Simulation summary

r²SCAN+rVV10 run on SnSe in Cmcm finished: effective electron mass in the b direction = 0.31 m_e, electron m* (∥ a) = 0.31 m_e, electron effective mass me* along the c direction = 1.0 m_e
r²SCAN+rVV10 run on GeClF in P1 finished: electron effective mass along an axis tilted 9 degrees from [11̄1̄] = 1.0 m_e, electron effective mass along an axis tilted 21 degrees from [101] = 1.9 m_e, electron effective mass along an axis tilted 16 degrees from [111̄] = 2.6 m_e
r2SCAN meta-GGA run on AgPt₂S₃ in P3̄m1 finished: in-plane (ab) electron effective mass = 0.21 m_e, electron effective mass me* along the c direction = 0.81 m_e
r²SCAN+rVV10 run on NaAsTe2 in C2 finished: effective electron mass in the b direction = 0.17 m_e, electron effective mass me* at 11° from c = 0.27 m_e, effective mass of electrons at an angle of 11° to the normal of the (100) plane = 1.7 m_e
r2SCAN meta-GGA run on Li5GaGe2O8 in P21 finished: effective electron mass in the b direction = 0.46 m_e, effective mass of electrons at an angle of 14° to the normal of the (100) plane = 0.47 m_e, electron effective mass me* at 14° from c = 0.52 m_e
r²SCAN+rVV10 run on Rb₂Cu₂GeCl₆ in C2/m finished: effective mass of electrons at an angle of 15° to the normal of the (100) plane = 0.58 m_e, electron effective mass perpendicular to that direction = 0.36 m_e
r2SCAN meta-GGA run on RbOH in Cmc2₁ finished: electron m* (∥ a) = 0.41 m_e, effective electron mass in the b direction = 0.42 m_e, electron effective mass me* along the c direction = 0.42 m_e
r²SCAN+rVV10 run on Sr6P2NCl3 in C2/m finished: electron effective mass along an axis tilted 2 degrees from [101̄] = 0.49 m_e, electron effective mass along an axis tilted 3 degrees from [101] = 0.56 m_e, effective electron mass in the b direction = 0.62 m_e
r²SCAN+U run on Li4FeWTe2O12 in P1 finished: electron effective mass along an axis tilted 20 degrees from [110] = 1.1 m_e, electron effective mass me* at 17° from c = 1.3 m_e, electron effective mass along an axis tilted 9 degrees from [11̄0] = 4.6 m_e
r²SCAN+rVV10 run on K2CeNp2S6 in C2/m finished: electron m* (∥ a) = 1.1 m_e, effective electron mass in the b direction = 1.2 m_e
r2SCAN meta-GGA run on Fr₃AmF₈ in I4/mmm finished: in-plane (ab) electron effective mass = 17 m_e
r²SCAN+U+rVV10 run on Rb3K3NiBr8 in R-3m finished: in-plane (ab) electron effective mass = 7.9 m_e, electron effective mass me* along the c direction = 9.2 m_e
r²SCAN+rVV10 run on FrNa₂NbSe₄ in I4̄2m finished: in-plane (ab) electron effective mass = 1.2 m_e, electron effective mass me* along the c direction = 0.85 m_e
r²SCAN+U run on Zn3Co3(AsO4)4 in P21/c finished: effective electron mass in the b direction = 0.39 m_e, effective mass of electrons at an angle of 11° to the crystallographic a axis = 0.40 m_e, effective electron mass at 11° to the ab-plane normal = 0.41 m_e
r²SCAN+rVV10 run on CaY2Te4 in Imma finished: effective electron mass in the b direction = 0.26 m_e, electron m* (∥ a) = 0.28 m_e, electron effective mass me* along the c direction = 1.9 m_e
r²SCAN+rVV10 run on NaLiPuCl₆ in P3̄1c finished: in-plane (ab) electron effective mass = 31 m_e
r²SCAN+rVV10 run on C₁₆H₁₀HgN₄O₂ in P1̄ finished: electron effective mass along an axis tilted 24 degrees from [11̄0] = 0.75 m_e, electron effective mass me* at 13° from c = 1.3 m_e, electron effective mass along an axis tilted 23 degrees from [110] = 1.7 m_e
r²SCAN+rVV10 run on Pb5S2I6 in C2/m finished: effective electron mass in the b direction = 0.22 m_e, electron m* (∥ a) = 0.56 m_e
r2SCAN meta-GGA run on Rb₂PbF₄ in Pbam finished: electron effective mass me* along the c direction = 0.60 m_e, electron m* (∥ a) = 1.1 m_e, effective electron mass in the b direction = 4.5 m_e
r²SCAN+rVV10 run on C₅H₅AgClN₃O₃ in P2₁2₁2 finished: electron m* (∥ a) = 2.0 m_e, electron effective mass me* along the c direction = 25 m_e
r²SCAN+rVV10 run on ScPSe₂S₂ in P1̄ finished: electron effective mass me* (7° off the b-axis) = 0.58 m_e, effective mass of electrons at an angle of 12° to the normal of the (100) plane = 0.77 m_e, effective electron mass at 9° to the ab-plane normal = 9.5 m_e
r2SCAN meta-GGA run on LaAlTeO₆ in P3̄1c finished: in-plane (ab) electron effective mass = 0.64 m_e, electron effective mass me* along the c direction = 1.2 m_e
r2SCAN meta-GGA run on SrNb2V2O11 in Cm finished: effective electron mass in the b direction = 0.76 m_e, effective mass of electrons at an angle of 4° to the crystallographic a axis = 1.5 m_e, effective electron mass at 4° to the ab-plane normal = 4.3 m_e
r2SCAN meta-GGA run on alpha-SrCN₂ finished: effective electron mass in the b direction = 0.52 m_e, electron effective mass me* along the c direction = 0.66 m_e, electron m* (∥ a) = 0.93 m_e
r²SCAN+rVV10 run on KTl₃In₂Br₆ in C2/m finished: electron effective mass along an axis tilted 14 degrees from [101̄] = 0.37 m_e, electron effective mass perpendicular to that direction = 0.41 m_e
r²SCAN+U run on BiCrO₃ in C2/c finished: effective mass of electrons at an angle of 32° to the crystallographic a axis = 0.29 m_e, effective electron mass in the b direction = 0.42 m_e, effective electron mass at 32° to the ab-plane normal = 0.64 m_e
r²SCAN+rVV10 run on Nd₂Br₅ in P2₁/m finished: effective electron mass in the b direction = 0.80 m_e, electron effective mass along an axis tilted 8 degrees from [101̄] = 2.6 m_e, electron effective mass along an axis tilted 21 degrees from [101] = 15 m_e
r2SCAN meta-GGA run on NaSmSiO4 in Pnma finished: electron effective mass me* along the c direction = 0.52 m_e, electron m* (∥ a) = 0.54 m_e, effective electron mass in the b direction = 0.57 m_e
r²SCAN+rVV10 run on NaLiNpSe₃ in P2₁/m finished: effective electron mass in the b direction = 4.6 m_e, electron effective mass along [101] = 36 m_e
r²SCAN+rVV10 run on C20H18F8I2N4O2 in P-1 finished: effective mass of electrons at an angle of 4° to the crystallographic a axis = 4.6 m_e, electron effective mass me* at 10° from c = 8.0 m_e
r²SCAN+U+rVV10 run on RbIn₂TiBr₆ in P1̄ finished: electron effective mass me* (4° off the b-axis) = 2.1 m_e, electron effective mass me* at 23° from c = 5.0 m_e, effective mass of electrons at an angle of 12° to the normal of the (100) plane = 9.3 m_e
r2SCAN meta-GGA run on LiCaAl₃N₄ in I4₁/a finished: in-plane (ab) electron effective mass = 0.71 m_e, electron effective mass me* along the c direction = 0.76 m_e